1. subsurface interstitial S under the Si/Ti-terminated C54-TiSi2(131) surface, lattice constants a < b < c, 1.4 S per nm², energetically preferred site at 2.15–4.3 Å depth: rev-vdW-DF2 (remark: a host atom moved far off its site; metastable, as a structure with a displaced host atom lies over 1 eV lower) height of S above the clean surface's top atoms -3.51 Å, distance from S to the nearest Ti 2.22 Å, distance from S to the nearest Si 2.38 Å, Bader charge of S -1.16 e